Simulation summary

According to HSE06 hybrid DFT, a V_Ga–H complex near the a-HfO2/a-InGa3Zn2O8 interface (3.0 Å from interface 1 on the amorphous InGa3Zn2O8 side) (remark: one site in one model; includes a wider rearrangement of the stack; the passivant doesn't stay bonded at the defect; its depth differs with its charge; not checked against measurements) has a binding energy (positive if bound) relative to interstitial H 4.9 Å into the amorphous InGa3Zn2O8, Fermi level at mid-gap of amorphous InGa3Zn2O8 of 0.09 eV.